Crystal	Symmetry	Case	Theory	Density of states within about 0.4 eV of the Fermi level [states/eV per atom]
HfY2CaAs4	No. 10	bismuth replacing calcium, on 1 of 4 sublattice sites	mBEEF	0.128